Simulation summary

In2AlGaAs3Sb (Pm), Hg substituting for Al, 1 in 4; RPBE (remark: doubtful: it includes the strain energy of another functional's geometry); substitution energy: 1.52 eV